NbIrGe (space group Pnma) by r²SCAN → energy of formation -0.59 eV/atom
TaH<sub>2</sub> (tantalum dihydride) (space group P6<sub>3</sub>mc) by r²SCAN → energy of formation -0.14 eV/atom
SrMg2Al2N4 (space group P4/m) by r²SCAN → energy of formation -1.27 eV/atom
Fe<sub>2</sub>O(PO<sub>4</sub>) (space group C2/c) by r2SCAN+U → energy of formation -2.08 eV/atom
LiCa<sub>3</sub>F<sub>6</sub> (space group R-3m) by rev-vdW-DF2 → energy of formation -3.62 eV/atom
CsInSbBr<sub>7</sub> (space group Cm) by r2SCAN+rVV10 → energy of formation -1.08 eV/atom
spinel-type beryllium phosphorus nitride by HSE → energy of formation -0.55 eV/atom
SiCl<sub>2</sub> (silicon dichloride) (space group Cmcm) by r2SCAN+rVV10 → energy of formation -1.17 eV/atom